First-principles data

At the r²SCAN level, As at the Se position in chalcopyrite AgGaSe2 (space group I-42d) (1 in 16) (remark: doubtful: it includes the strain energy of another functional's geometry) shows a substitution energy of 1.5 eV.
At the GGA-PBE level, Ge at the Si position in willemite-II Si3N4 (1 in 12) (remark: doubtful: it includes the strain energy of another functional's geometry) shows a substitution energy of 2.4 eV.
At the r2SCAN+D3(BJ) level, P at the Ge position in zincblende GeC (1 in 16) (remark: doubtful: it includes the strain energy of another functional's geometry) shows a substitution energy of 1.0 eV.
According to r2SCAN+D3(BJ), F at the O position in scheelite-type CaSeO4 (1 in 16) (remark: doubtful: it includes the strain energy of another functional's geometry) has a substitution energy of -0.6 eV.
At the r2SCAN+D3(BJ) level, Ge at the Ga position (site 1 of 4) in Ga4Te2SeS (space group P3m1) (1 in 16) (remark: doubtful: it includes the strain energy of another functional's geometry) shows a substitution energy of 1.7 eV.
At the GGA-PBEsol level, Ag at the Ni position (next to 9 Ni and 3 Pd) in PdNi5 (space group C2/m) (1 in 30) shows a substitution energy of 0.7 eV.
According to DFT-LDA, Bi substituting for Si in SiO2 (space group P6322) (1 in 12) (remark: doubtful: it includes the strain energy of another functional's geometry) has a substitution energy of 7.4 eV.
According to BLYP, Zn at the In position in Ir3In (space group Pm-3m) (1 in 8) (remark: doubtful: it includes the strain energy of another functional's geometry) has a substitution energy of -0.7 eV.
At the PBE+D3 level, B at the Ge position in ordered Ge0.5Si0.5S2 (space group I-4) (1 in 5) (remark: doubtful: it includes the strain energy of another functional's geometry) shows a substitution energy of 0.9 eV.
At the r2SCAN+rVV10 level, Pb at the In position in Mo3InTe3 (space group P63/m) (1 in 4) (remark: doubtful: it includes the strain energy of another functional's geometry) shows a substitution energy of 0.5 eV.
At the GGA-PBEsol level, S substituting for Cl in H6AlO4Cl (space group C2/c) (1 in 4) shows a substitution energy of 3.3 eV.
According to GGA-PBE, Si substituting for P (site 2 of 2) in In5P2As3 (space group Cm) (1 in 6) (remark: doubtful: it includes the strain energy of another functional's geometry) has a substitution energy of 1.6 eV.
According to GGA-PBEsol, Si at the Al position in CdAl2S4 (space group I41/amd) (1 in 8) has a substitution energy of 2.4 eV.
At the DFT-LDA level, I substituting for S in Cd2SSe (space group P4/mmm) (1 in 8) (remark: doubtful: it includes the strain energy of another functional's geometry) shows a substitution energy of 0.0 eV.
At the SevenNet-0 (machine-learned potential) level, In at the Zn position in Be4PdZn (space group F-43m) (1 in 4) shows a substitution energy of 1.0 eV.
According to SevenNet-0 (machine-learned potential), Bi at the Ge position in GeSi2 (space group P-3m1) (under +1% of biaxial strain in the (0001) plane ({111} on the underlying cubic axes), 1 in 8) has a substitution energy of 1.2 eV.